{"compound": "Ni segregated at the Σ3 (111)[11̄0] symmetric tilt grain boundary in fcc Rh", "system": "0.75 nm² per solute atom", "method": "PBEsol", "remark": "the same calculation in r2SCAN missed its lab check", "segregation energy from a substitutional site in bulk Rh (negative if bound) (most stable site) [eV]": -0.03}